According to HSE06, rhombohedral BaPdCdGa [R3m] (uniaxial strain ε = -2% along [0001]) (remark: without LO-TO splitting) has a highest optical phonon frequency at Γ of 158 cm^-1. At the r2SCAN level, AuCu6Zn [P4/mmm] (on the lattice of NiCu6Zn) shows an electron-phonon resistivity at 300 K of 3 μΩ-cm. At the MVS level, Au2InAlS2Se2 [C2] shows a direction-averaged hole mass mh (harmonic mean) of 1.127 mₑ. According to r2SCAN+D3(BJ), monoclinic Bi2OTe2 [C2/m] has an electron band mass of 0.20 mₑ.